{"compound": "O interstitial near the SiO₂/4H-SiC(11-20) interface", "system": "distance to interface 1 = 0.6 Å, in a-SiO₂, CN(Si) = 2 at q = +2, CN(Si) = 2 at q = -2", "method": "r²SCAN", "remark": "one site in one model; its rebonding leaves an atom further out short of a bond; the defect moves or rebonds away from this site; not converged with the cell's size; its depth differs with its charge; the same calculation in HSE06 missed its lab check", "thermodynamic charge-state transition energy (0/-2) measured from the valence band top of 4H-SiC [eV]": 1.93}